{"compound": "Si0.5Ge0.5(100), with OH on each dimer's Si and H on its Ge, on alternate sides of the row", "system": "F atom (in F2N; bonded to N; accepting an H bond from O; one of 2 alike) of reacted NF3 (split into F2N (on Ge) and F (on Si)), coverage 0.82 per nm²", "method": "r²SCAN ΔSCF on r²SCAN+rVV10 geometries", "remark": "not checked against measurements; one random arrangement of the alloy; other products may be lower", "F 1s binding-energy shift excluding final-state relaxation, relative to F bound to N in gaseous NF3 [eV]": -1.62}
{"compound": "amorphous InGaZnO4 with 6.9 OH per nm²", "system": "F atom (in ClF; bonded to Cl; accepting an H bond from O) of reacted ClF3 (split into ClF2O (with O from the slab, on In) and F (on In)), coverage 0.86 per nm²", "method": "r²SCAN ΔSCF on r²SCAN+rVV10 geometries", "remark": "not checked against measurements; one small patch, and a learned potential made the glass; the surface is metastable, as it has a lower form; other products may be lower", "ΔBE_i(F 1s) vs. gas-phase ClF3 (F bonded to Cl), mean over 3 such atoms [eV]": -1.83}
{"compound": "hydroxyl-terminated wurtzite ZnO(0001) with bridging OH at a surface density of 5.6 nm⁻²", "system": "F atom (bonded to Cl) of intact adsorbed ClF3, coverage 0.92 × 10¹⁴ cm⁻²", "method": "r²SCAN ΔSCF on r²SCAN+rVV10 geometries", "remark": "not checked against measurements; the slab has an unscreened polarization field; partly dissociated, with a bond stretched by over 18%; at best metastable, as a reacted form is lower; a bond of the surface opens", "initial-state part of the F 1s shift (relative to F bonded to Cl in gaseous ClF3, 1.71 Å from its heavy neighbour) [eV]": -1.64}
{"compound": "CaF2", "space_group": "Fm-3m", "system": "vacancy of F next to a vacancy of F, charge 0, atom: F with 4 Ca at 2.33 to 2.41 Å, 2.6 Å from the defect", "method": "r²SCAN ΔSCF", "remark": "such values missed their lab check, which had only other elements", "F 1s initial-state CLS vs. defect-free bulk [eV]": 0.11}